Calculated properties

According to LDA, alpha-quartz SiO2 in P3221, no. 154 (pressurized to 1.5 GPa) has a unit-cell parameter a of 4.806 angstrom, a lattice constant c of 5.327 angstrom, a volumetric mass density of 2.808 g/cm³, a nearest-neighbor distance averaged over all atoms of 1.611 angstrom, a shortest O–neighbor distance in the first coordination shell of 1.611 angstrom and a maximum distance from O to its first-shell neighbors of 1.618 angstrom. Experiment gives SiO2 (quartz, P3121) at ambient pressure a = 4.9, c = 5.4 Å (single crystal). Experiment gives SiO2 (β-quartz (low-temperature, trigonal), P3121) at ambient pressure a density of 2.65 g/cm³ (298 K).
At the GGA-PBEsol level, tetrataenite (NiFe) (pressurized to 5 GPa) shows a unit-cell parameter a of 2.447 angstrom, a lattice constant c of 3.513 angstrom, a volumetric mass density of 9.038 g/cm³, a nearest-neighbor distance averaged over all atoms of 2.447 angstrom, a shortest Ni–neighbor distance in the first coordination shell of 2.447 angstrom and a maximum distance from Ni to its first-shell neighbors of 2.466 angstrom. In the lab, NiFe (tetrataenite, P4/mmm) at ambient pressure shows a = 2.533, c = 3.582 Å (X-ray diffraction) and a density of 8.28 g/cm³.